First-principles data

HSE06 predicts that H interstitial near the interface of coherent Si<sub>0.5</sub>Ge<sub>0.5</sub> on Si(001) (4.2 Å into the Si0.5Ge0.5 from interface 1, bonded to 2 Si at charge +1, bonded to 1 Si at charge -1) (remark: one site in one model; a metastable level; this method missed its lab check) has a vertical transition level relative to the valence band maximum of Si<sub>0.5</sub>Ge<sub>0.5</sub>, q = +1 → 0 of 0.51 eV, a relaxation energy after the vertical transition from charge +1 to 0 of 0.05 eV, a vertical transition level relative to the valence band maximum of Si<sub>0.5</sub>Ge<sub>0.5</sub>, q = 0 → +1 of 0.41 eV, a relaxation energy after the vertical transition from charge 0 to +1 of 0.05 eV and a mass-weighted displacement ΔQ between charge states +1 and 0 of 1.1 amu^½ Å.